Task: estimate the HSE06 hybrid DFT result for an interstitial iron atom in diamond (C) (remark: a lower state may be missing; this method missed its lab check on levels).
Answer: emission width at 300 K (hole capture at charge -1) 0.27 eV

Task: estimate the DD-RSH-CAM result for Hf on Al's site in Al7BN8 [Cm] (an ordered alloy, on the 4b site with 4 N neighbours at a mean 1.90 Å) (remark: a lower state may be missing; this method missed its lab check on levels).
Answer: emission width at 300 K (hole capture at charge 0) 0.74 eV